First-principles data

Compound, Space group, Case, Theory, Remark, Result, experiment
As2NiSrTi, C2, -, MACE-MPA-0 (machine-learned potential), -, mean atomic volume 20.5 Å3/atom, -
ordered Hf1.5Ti0.5CTe, P-3m1, -, SevenNet-l3i5 (machine-learned potential), -, elastic stiffness constant C44 38.40 GPa; Poisson's ratio (Hill) 0.360; longitudinal wave velocity of the polycrystalline aggregate 4.499 km/s; shear sound speed (polycrystalline) 2.107 km/s; θD from the mean sound velocity 273.0 K, -
GeMo3Si5, C2, -, PET-MAD-S 1.6 (machine-learned potential), -, GH 139.1 GPa; E_VRH 331.1 GPa; Poisson's ratio (Hill) 0.190; longitudinal wave velocity of the polycrystalline aggregate 7.301 km/s; shear sound speed (polycrystalline) 4.516 km/s; θD from the mean sound velocity 622.0 K, -
CoNiSc6, Pmmm, -, GGA-PBEsol, -, mean atomic volume 19.4 Å3/atom, -
ZrN (zirconium mononitride), P-62m, -, HSE12s, -, calculated E_gap 0.00 eV, "ZrN (phase not stated): band gap = 0 eV (metallic, no gap)"
Pb3SSe2, P-3m1, ε_biax = -0.75% in the (0001) plane, PET-MAD-S 1.6 (machine-learned potential), without LO-TO splitting, ω_max(Γ) 198 cm-1, -
Co2FeNi2, R3m, -, GGA-PBEsol, -, ΔHf 0.03 eV per atom, -
Li3SnSr4, Pmm2, -, PET-OMat-S (machine-learned potential), -, mean atomic volume 37.2 Å3/atom, -
CrB-type molybdenum monoboride, -, +1.6% strain applied along the [010] axis, AM05, "doubtful: the k-mesh, or the interpolation on it, may be too coarse", mean density of states in a window of roughly ±0.2 eV centred on EF 0.477 states/eV per atom; avg. Fermi velocity vF 5.634 10⁵ m/s, -
AgMg3Nb6, Amm2, -, PET-OMat-S (machine-learned potential), -, bulk modulus B0 91 GPa, -
AlSe3Ti, Pnma, -, SOGGA, doubtful: it includes the strain energy of another functional's geometry, ΔHf -0.80 eV per atom, -
AlMn3, P63/mmc, same cell size and shape as Mn3Ga, HSE, -, net magnetization 2.46 μB per atom, -
ordered Sc3Sn0.5Ge0.5S2, C2/m, +1% strain applied along the [010] axis, r²SCAN, -, longest Ge bond length in the first coordination shell 2.749 angstrom; strain averaged over the two transverse directions -0.298 %, -
Rb2Sb2Sn, Ibam, -, BEEF-vdW, -, mean atomic volume 46.2 Å3/atom, -
InGa3P4, P3m1, -, SOGGA, -, calculated E_gap 0.84 eV, -
Pb2SnS3, Pmmn, "+1% biaxial strain in the (001) plane, other dimensions held", GGA-PBEsol, -, strain energy 2.300 meV atom⁻¹; mean in-plane stress σ∥ (positive = tensile) 1.498 GPa, -
C2H12F6N6Ti, C2/m, pressurized to 8 GPa, r2SCAN+D3(BJ), without LO-TO splitting, ω_max(Γ) 3689 cm-1, -
ordered Si2.5Sn1.5C, Cm, -, SevenNet-0 (machine-learned potential), -, mean atomic volume 20.2 Å3/atom, -
BC3Fe2, Fmm2, -, GGA-PBEsol, -, net magnetization 0.66 μB per atom, -
CoHf2V3, R-3m, -, MACE-MPA-0 (machine-learned potential), -, GH 49.29 GPa; E_VRH 133.6 GPa; elastic stiffness constant C11 209.2 GPa; elastic stiffness constant C12 118.5 GPa; elastic stiffness constant C13 121.1 GPa; elastic stiffness constant C33 251.6 GPa, -
HfS2Se4Ta2, P3m1, -, rev-vdW-DF2, -, mean atomic volume 22.6 Å3/atom, -
Cr3Se2Te2, C2/m, -, r2SCAN+rVV10, -, mean atomic volume 22.4 Å3/atom, -
AgCuHfRb2Te4, C222, pressurized to 4 GPa, HSE, -, lattice constant a 6.237 angstrom; cell length b 14.15 angstrom; c 6.070 angstrom; mass per unit volume 6.394 g cm⁻³; average nearest-neighbor distance ⟨dNN⟩ 2.849 angstrom; shortest center-to-vertex distance in the Te coordination polyhedron 2.602 angstrom, -
SrNb2Se6, P-31m, -, rSCAN, -, ΔHf -1.08 eV per atom, -
Mo2S8TiW, Imm2, +1.6% strain applied along the [001] axis, r2SCAN+D3(BJ), -, mean density of states in a window of roughly ±0.4 eV centred on EF 0.251 states/eV per atom; strain energy 2.734 meV atom⁻¹; uniaxial stress (tension positive) 3.165 GPa, -
Ag3As2Ca3Sb, P-62m, -, GGA-PBEsol, -, ΔHf -0.79 eV per atom, -
ordered CuInS1.5Te0.5, C2, pressurized to 3 GPa, GGA-PBEsol, -, mean atomic volume 21.8 Å3/atom, -
PtSe8Sn2Ti, P2/m, -, HSE06+D3, -, avg. NN distance at the Ti site (6 neighbors) 2.589 angstrom, -
Se6Sn2Te, P-31m, -, r2SCAN+D3(BJ), -, elastic stiffness constant C13 12.31 GPa; elastic stiffness constant C33 27.94 GPa; elastic stiffness constant C44 8.77 GPa; Poisson's ratio (Hill) 0.269, -
MoPdTe4, P21/c, -, SevenNet-0 (machine-learned potential), -, ΔHf -0.20 eV per atom, -
Hg3PbS4, P-43m, -, LDA, -, ΔHf -0.35 eV per atom, -
Cd3PbTe4, Pm-3m, -, GGA-PBEsol, -, bulk modulus B0 53 GPa, -